{"formula": "Rh₆MnCuGa₈", "sg": "I4/mmm", "xc": "MACE-MPA-0 (machine-learned potential)", "volume [Å³ per atom]": 14.0}